compound, symmetry, theory, a [Å], calculated density [g/cm^3], average nearest-neighbour interatomic distance [Å], average distance between Se and its 6 nearest neighbours [Å], expt.
ZnSe, Fm-3m, r2SCAN meta-GGA, 5.317, 6.380, 2.658, 2.658, "ZnSe (cubic, F-43m): density 5.26 g/cm³"